Computed values

| Crystal | Space group | Theory | Remark | Result |
|---|---|---|---|---|
| CaSn | Cmcm | r2SCAN | metallic, and in good metals electrons carry most of the heat | electronic thermal conductivity from the Wiedemann–Franz law at room temperature 19 W/m·K; Pugh's ratio B/G 1.62; P-wave velocity V_P 4.19 km s⁻¹; transverse elastic wave velocity v_t 2.44 km s⁻¹; average sound velocity 2.70 km s⁻¹; characteristic Debye temperature Θ 258 K; minimum phonon thermal conductivity 0.52 W/m·K |
| β-BaHf(PO₄)₂ | - | r2SCAN | - | DOS effective mass m_d* of the conduction band 0.81 mₑ; conduction-band effective DOS at room temperature 1.8e+19 cm^-3; ΔE to next CB 0.64 eV; valence-band hole effective mass 6.4 mₑ; hole DOS effective mass 15 mₑ; N_v at room temperature 1.4e+21 cm^-3 |
| K4BaGe3O9 | C2 | r2SCAN | - | avg. Bader charge (K) 0.86 e; avg. Bader charge (Ba) 1.61 e; avg. Bader charge (Ge) 2.40 e; avg. Bader charge (O) -1.36 e |
| trigonal Sr₃Pd₂Pt₂Ga₄ | P-3m1 | r2SCAN | - | orbital-resolved DOS at E_F for Sr 4d (eV⁻¹ per Sr atom) 0.41; orbital-resolved DOS at E_F for Pd 4d (eV⁻¹ per Pd atom) 0.18; orbital-resolved DOS at E_F for Pt 5d (eV⁻¹ per Pt atom) 0.24; orbital-resolved DOS at E_F for Ga 4s (eV⁻¹ per Ga atom) 0.065; orbital-resolved DOS at E_F for Ga 4p (eV⁻¹ per Ga atom) 0.67 |
| tetragonal Sr₂AgSn | P4/mmm | r2SCAN | - | DOS(E_F) (with SOC) 0.44 per eV per atom |
| monoclinic Na₅ReO₆ | C2/m | HSE06 | - | theoretical smallest direct band-gap energy E_g,dir 3.74 eV; theoretical E_gap with SO coupling 3.65 eV; theoretical lowest direct bandgap including spin-orbit interaction 3.65 eV |
| orthorhombic Bi₃AlO₆ | Cmc2₁ | r2SCAN | - | 2p orbital population per O atom (occupied states) 5.1; centroid of the occupied O 2p PDOS (E_VBM = 0) -2.56 eV |
| triclinic SrBi₆V₄O₂₀ | P-1 | r2SCAN | - | elastic constant C44 43.7 GPa; elastic constant C55 36.7 GPa; elastic constant C66 24.5 GPa; elastic constant C14 0.8 GPa; elastic constant C15 -24.3 GPa; elastic constant C16 0.4 GPa |
| triclinic C₁₄H₂₀MnN₂O₁₀ | P-1 | r2SCAN+rVV10 | - | manganese site moment 4.23 μB |
| Ca2RuZn2 | Immm | r2SCAN | - | 4d orbital population per Ru atom (occupied states) 8.2; E_F-referenced center of mass of the occupied Ru 4d partial DOS -1.29 eV; 3d orbital population per Zn atom (occupied states) 10; E_F-referenced center of mass of the occupied Zn 3d partial DOS -7.20 eV |
| orthorhombic YRuSi | Pnma | r2SCAN | - | ε_2^inter(0.5 eV) 43; ε_2^inter(0.75 eV) 30; ε_2^inter(1 eV) 24; ε_2^inter(1.25 eV) 23; ε_2^inter(1.5 eV) 19; ε_2^inter(2 eV) 18 |
| triclinic C₁₀H₇O₅W | P-1 | r2SCAN+rVV10 | - | effective electron mass at 2° to the [10−1] direction 1.8 mₑ; effective electron mass at 22° to the [1−11] direction 27 mₑ |